Calculations on the Ge–Hf complex (Ge_Zr–Hf_Zr) in baddeleyite (ZrO2) (charge +1, spin 1/2, about C1 symmetry, nucleus: Zr with 7 O at 2.03 to 2.22 Å, 2.22 Å from the atom with the most spin) with PBEsol on HSE06 geometries (remark: the isotropic part is numerically unsure by about 3 MHz; the isotropic part lacks core polarization) yield an isotropic ⁹¹Zr hyperfine coupling a of 7.66 MHz.